[SOGGA] WZnAl2 (space group I-4m2), -2% biaxial strain in the (001) plane (remark: without LO-TO splitting): highest-frequency Γ mode without LO–TO splitting = 401 1/cm
[PBEsol] BaSrPdAg (space group F-43m, no. 216) (remark: without LO-TO splitting): highest-frequency Γ mode without LO–TO splitting = 112 1/cm
[PET-MAD-S 1.6 (machine-learned potential)] ordered AlAs0.5Sb0.5 (space group P3m1, no. 156) (remark: without LO-TO splitting): highest-frequency Γ mode without LO–TO splitting = 352 1/cm
[SOGGA11] Ga2NAs (space group P3m1, no. 156) (remark: without LO-TO splitting): highest-frequency Γ mode without LO–TO splitting = 596 1/cm
[r2SCAN] MgYPd2 (space group Fm-3m, no. 225) (remark: without LO-TO splitting): highest-frequency Γ mode without LO–TO splitting = 233 1/cm
[r2SCAN] ordered Hg0.2Mg0.8Se0.4Te0.6 (space group R3m, no. 160) (remark: without LO-TO splitting): highest-frequency Γ mode without LO–TO splitting = 297 1/cm
[HSE06] NbMoN (space group P4/nmm, no. 129), -1% biaxial strain in the (001) plane (remark: without LO-TO splitting): highest-frequency Γ mode without LO–TO splitting = 599 1/cm
[r2SCAN] Sc3RhIn2 (space group P4/mmm) (remark: without LO-TO splitting): highest-frequency Γ mode without LO–TO splitting = 257 1/cm
[PET-OMat-S (machine-learned potential)] VCoSi (space group F-43m, no. 216), +1.6% biaxial strain in the (001) plane (remark: without LO-TO splitting): highest-frequency Γ mode without LO–TO splitting = 361 1/cm
[r2SCAN] NbW2C2 (space group R-3m, no. 166) (remark: without LO-TO splitting): highest-frequency Γ mode without LO–TO splitting = 654 1/cm
[MEAM (force field)] delta-Al3Ni2 (space group P-3m1) (remark: without LO-TO splitting): highest-frequency Γ mode without LO–TO splitting = 419 1/cm
[PET-OMat-S+D3(BJ) (machine-learned potential)] BeZn2SeTe2 (space group P3m1, no. 156) (remark: without LO-TO splitting): highest-frequency Γ mode without LO–TO splitting = 522 1/cm
[r2SCAN] MgZn5Se6 (space group P3m1, no. 156) (remark: without LO-TO splitting): highest-frequency Γ mode without LO–TO splitting = 328 1/cm
[HSE06] TiRhAl5 (space group P4/mmm, no. 123) (remark: without LO-TO splitting): highest-frequency Γ mode without LO–TO splitting = 362 1/cm
[r2SCAN] CsH2N (space group Cm), +2% biaxial strain in the (100) plane, other dimensions held (remark: without LO-TO splitting): highest-frequency Γ mode without LO–TO splitting = 3435 1/cm
[PBEsol] BaPtSn2Si (space group I4mm) (remark: without LO-TO splitting): highest-frequency Γ mode without LO–TO splitting = 328 1/cm
[PET-MAD-S 1.6 (machine-learned potential)] In2B3As2Sb3 (space group Imm2) (remark: without LO-TO splitting): highest-frequency Γ mode without LO–TO splitting = 571 1/cm
[HSE06] Zn2SeTe (space group P3m1), at 1 GPa (remark: without LO-TO splitting): highest-frequency Γ mode without LO–TO splitting = 236 1/cm
[PBEsol] MgHg5S3Se3 (space group P3m1, no. 156) (remark: without LO-TO splitting): highest-frequency Γ mode without LO–TO splitting = 299 1/cm
[HSE06] A15 V3Ir (space group Pm-3n), +1.2% biaxial strain in the (111) plane (remark: without LO-TO splitting): highest-frequency Γ mode without LO–TO splitting = 321 1/cm
[MACE-MPA-0 (machine-learned potential)] ordered Cs0.5K1.5AuAs (space group Pm, no. 6) (remark: without LO-TO splitting): highest-frequency Γ mode without LO–TO splitting = 199 1/cm
[PBEsol] NaSr2LaSe4 (space group P2/m, no. 10) (remark: without LO-TO splitting): highest-frequency Γ mode without LO–TO splitting = 178 1/cm
[PBEsol] W2TiMoSi4 (space group Pm) (remark: without LO-TO splitting): highest-frequency Γ mode without LO–TO splitting = 460 1/cm
[PET-OMAD-S (machine-learned potential)] AgCd2AlTe4 (space group I-42m, no. 121), +3% biaxial strain in the (001) plane, other dimensions held (remark: without LO-TO splitting): highest-frequency Γ mode without LO–TO splitting = 277 1/cm